[r²SCAN] ScCo2GaC (Cmcm): ΔEf = -0.29 eV atom⁻¹
[r²SCAN] Hf2Pt2InSb (I-42d, tetragonal): first-neighbor distance r(Hf–Pt) = 2.73 Å, first-neighbor distance r(Pt–Sb) = 2.73 Å, first-neighbor distance r(Pt–In) = 2.77 Å